α-cristobalite SiO2(101) surface with 4.9 Si-H groups per nm², reaction Si-H* + SiMe3(NMe2) → Si-SiMe3* + HNMe2 (SiMe3(NMe2) = (dimethylamino)trimethylsilane), lateral cell area: 1.63 nm² | ωB97M-V//r²SCAN+rVV10 (remark: r2SCAN+rVV10 missed its lab check on barriers) | activation barrier from the adsorbed state 1.89 eV | energy of the transition state with respect to the separated reactants 1.40 eV
zinc blende AlN doped with 6.25% B on the cation sites, 0 GPa, Al45B3N48 quasirandom supercell, single configuration | r²SCAN+rVV10 | Al effective coordination number 4.0 | mean bond length at Al sites 1.885 angstrom | B effective coordination number 3.9 | mean bond length at B sites 1.667 angstrom | N effective coordination number 3.9 | mean bond length at N sites 1.862 angstrom
bilayer of a-Al2O3 on top of a-InGaZn4O7, O atom (bonded to 1 H at 0.98 Å, 1 Al at 1.92 Å and 1 Zn at 2.07 Å; bonded to the added H; 0.1 Å into the amorphous InGaZn4O7 from the interface) at C on O's site with added H (charge +4; spin moment 1 μB; 1.6 Å into the amorphous InGaZn4O7 from the interface) in a stack | PBEsol ΔSCF on HSE06 geometries (remark: atoms' shifts narrowly missed their lab check; one small model of the interface; includes a wider rearrangement of the stack; a lower structure may be missing) | initial-state contribution to the O 1s core-level shift relative to the mean line position inside defect-free amorphous InGaZn4O7 1.16 eV | core-hole relaxation contribution to the O 1s chemical shift vs. the defect-free a-InGaZn4O7 interior average 1.05 eV
gas-phase reaction ZnCl2 + H2S → ZnCl(SH) + HCl | ωB97M(2)//PBE0-D3(BJ) (remark: not checked against measurements; the barrier from the reactants' complex may be much higher) | single-step enthalpy of the transition state relative to separated reactants at 298 K 36.6 kJ mol⁻¹